Compound; Space group; Case; Theory; Remark; ΔE_f [eV]
TaW3S5Se3; P1; Se_S⁰ (site 2 of 5), relative to the pure elements, supercell of 24 atoms; r2SCAN+D3(BJ)-ATM; -; 0.60
CsKZnSn; P21/m; Sn_Zn⁰, relative to the pure elements, supercell of 32 atoms; r²SCAN; -; 0.36
Nb2CP MAX phase; -; V_Nb⁰, relative to the pure elements, supercell of 32 atoms; LDA; doubtful: it includes the strain energy of another functional's geometry; 4.40
HfPdAu2; Pmmn; neutral Au vacancy, 32-atom cell, from the pure elements; r²SCAN; -; 1.67
Cs2SrMnBr6; P-3m1; Br_i⁰, relative to the pure elements, supercell of 30 atoms; PET-OMat-S (machine-learned potential); -; -0.38
ordered GeSb2S0.5Te3.5; Cm; Sb_Ge⁰ (6-fold site), relative to the pure elements, supercell of 42 atoms; rVV10; -; 0.22
Cd2SnSiO6; R3; neutral Cd-on-Sn antisite, 40-atom cell, from the pure elements; r2SCAN+D3(BJ); -; 4.95
Y3Rh9Sn3Si2; P-62m; V_Rh⁰ (12-fold site), relative to the pure elements, supercell of 34 atoms; r²SCAN; -; 2.29